| crystal | space group | functional | remark | result |
|---|---|---|---|---|
| SnBe2SiSb3As | P1 | PBEsol | - | Hill shear modulus 37.36 GPa; Hill Young's modulus EH 92.83 GPa; highest zone-center phonon frequency of the computed cell 533.1 cm-1; mixing energy relative to Be2SnSiAs4 and Be2SnSiSb4 in the I-4 structure 13.72 meV atom⁻¹; Voigt-Reuss-Hill Poisson ratio ν_VRH 0.242; vL (polycrystal) 4.625 km/s |
| ZrTi2Pt4Si4 | Imm2 | PET-OMat-S (machine-learned potential) | - | Hill shear modulus 74.16 GPa; Hill Young's modulus EH 195.6 GPa; highest zone-center phonon frequency of the computed cell 477.3 cm-1; mixing energy relative to Zr3Pt4Si4 and Ti3Pt4Si4 in the Immm structure 28.62 meV atom⁻¹; Voigt-Reuss-Hill Poisson ratio ν_VRH 0.318; vL (polycrystal) 5.200 km/s |
| Pt2Ti2Mg | P4/mbm | EAM (force field) | doubtful: it relaxed to a cell whose proportions differ from the given one's by over 8% | Hill shear modulus 34.35 GPa; Hill Young's modulus EH 94.12 GPa; stiffness matrix element C11 153.1 GPa; stiffness matrix element C12 102.1 GPa; stiffness matrix element C13 98.55 GPa; stiffness matrix element C33 183.4 GPa |
| Al7Co2Fe2 | C2/m | EAM (force field) | - | Hill shear modulus 22.99 GPa; Hill Young's modulus EH 63.39 GPa; Voigt-Reuss-Hill Poisson ratio ν_VRH 0.379; vL (polycrystal) 5.308 km/s; transverse sound velocity vt of the polycrystalline aggregate 2.347 km/s; Debye characteristic temperature from elastic data 318.9 K |
| AlRuLa2O6 | R-3 | SevenNet-0 (machine-learned potential) | - | Hill shear modulus 40.86 GPa; Hill Young's modulus EH 113.7 GPa; stiffness matrix element C11 237.3 GPa; stiffness matrix element C12 171.4 GPa; stiffness matrix element C13 131.0 GPa; stiffness matrix element C33 235.4 GPa |
| Al2Mo4WTa | R-3m | PET-MAD-S 1.6 (machine-learned potential) | - | Hill shear modulus 76.96 GPa; Hill Young's modulus EH 204.9 GPa; stiffness matrix element C11 322.0 GPa; stiffness matrix element C12 151.1 GPa; stiffness matrix element C13 134.0 GPa; stiffness matrix element C33 338.3 GPa |
| Al2Ga2NP3 | Cm | PET-OMAD-S+D3(BJ) (machine-learned potential) | - | Hill shear modulus 51.23 GPa; Hill Young's modulus EH 131.8 GPa; Voigt-Reuss-Hill Poisson ratio ν_VRH 0.287; Vickers hardness HV from an empirical formula 7.736 GPa; vL (polycrystal) 6.817 km/s; transverse sound velocity vt of the polycrystalline aggregate 3.729 km/s |
| ZnPbTe2 | R3m | MACE-MPA-0+D3(BJ) (machine-learned potential) | - | Hill shear modulus 9.74 GPa; Hill Young's modulus EH 26.00 GPa; stiffness matrix element C11 50.92 GPa; stiffness matrix element C12 21.57 GPa; stiffness matrix element C13 16.69 GPa; stiffness matrix element C33 32.44 GPa |
| CaBaSb | P4/nmm | MACE-MPA-0 (machine-learned potential) | - | Hill shear modulus 15.67 GPa; Hill Young's modulus EH 38.87 GPa; stiffness matrix element C11 45.88 GPa; stiffness matrix element C12 16.70 GPa; stiffness matrix element C13 13.03 GPa; stiffness matrix element C33 47.52 GPa |
| HgCd2BeTe4 | I-42m | MACE-MPA-0 (machine-learned potential) | - | Hill shear modulus 15.01 GPa; Hill Young's modulus EH 39.89 GPa; stiffness matrix element C11 50.47 GPa; stiffness matrix element C12 31.91 GPa; stiffness matrix element C13 33.34 GPa; stiffness matrix element C33 51.01 GPa |
| wurtzite-derived Zn2SbN3 | - | PET-OMAD-S (machine-learned potential) | - | Hill shear modulus 66.19 GPa; Hill Young's modulus EH 171.7 GPa; Voigt-Reuss-Hill Poisson ratio ν_VRH 0.297; vL (polycrystal) 6.014 km/s; transverse sound velocity vt of the polycrystalline aggregate 3.233 km/s; Debye characteristic temperature from elastic data 458.6 K |
| Al5Ga2N7 | C2/m | PET-MAD-S 1.6+D3(BJ) (machine-learned potential) | - | Hill shear modulus 195.7 GPa; Hill Young's modulus EH 468.9 GPa; Voigt-Reuss-Hill Poisson ratio ν_VRH 0.198; vL (polycrystal) 9.983 km/s; transverse sound velocity vt of the polycrystalline aggregate 6.125 km/s; Debye characteristic temperature from elastic data 987.4 K |
| Mg5SrTeSe5 | P1 | PET-OMAD-S+D3(BJ) (machine-learned potential) | - | Hill shear modulus 37.24 GPa; Hill Young's modulus EH 92.55 GPa; highest zone-center phonon frequency of the computed cell 307.8 cm-1; mixing energy relative to SrMg5Te6 and SrMg5Se6 in the C2/m structure 12.85 meV atom⁻¹; Voigt-Reuss-Hill Poisson ratio ν_VRH 0.243; vL (polycrystal) 4.850 km/s |
| Zr2TeSe3 | Cm | MACE-MPA-0 (machine-learned potential) | - | Hill shear modulus 28.04 GPa; Hill Young's modulus EH 73.30 GPa; highest zone-center phonon frequency of the computed cell 203.9 cm-1; mixing energy relative to ZrTe2 and ZrSe2 in the C2/m structure 42.04 meV atom⁻¹; Voigt-Reuss-Hill Poisson ratio ν_VRH 0.307; vL (polycrystal) 3.895 km/s |
| VSc2C2 | C2/c | MACE-MPA-0 (machine-learned potential) | - | Hill shear modulus 82.86 GPa; Hill Young's modulus EH 206.5 GPa; Voigt-Reuss-Hill Poisson ratio ν_VRH 0.246; vL (polycrystal) 7.800 km/s; transverse sound velocity vt of the polycrystalline aggregate 4.527 km/s; Debye characteristic temperature from elastic data 627.4 K |
| GaAlIn3P2As3 | Pm | MACE-MPA-0 (machine-learned potential) | - | Hill shear modulus 26.32 GPa; Hill Young's modulus EH 69.10 GPa; highest zone-center phonon frequency of the computed cell 345.3 cm-1; mixing energy relative to In3Ga2P2As3 and In3Al2P2As3 in the R3m structure 0.089 meV atom⁻¹; Voigt-Reuss-Hill Poisson ratio ν_VRH 0.312; Vickers hardness HV from an empirical formula 3.975 GPa |